DFT results

Crystal, Case, Theory, Remark, XPS chemical shift ΔEb of the In 3d level relative to its mean in the defect-free film [eV]
amorphous phase of InGaZnO4 (3 K/ps quench), "In atom (neighbours O at 2.08, 2.12, 2.22 and 2.55 Å; H at 1.73 Å; nearest metal Zn at 3.09 Å; 1.73 Å from the defect) at an O vacancy holding two H (charge 0; as two H on metals; the missing O was bonded to 1 In, 1 Ga and 1 Zn; nearest metals Zn at 2.1 Å, In at 2.1 Å, Zn at 2.7 Å, Ga at 3.0 Å and Ga at 3.1 Å)", LAK ΔSCF on r2SCAN geometries, not checked against measurements; a learned potential made the glass, -0.01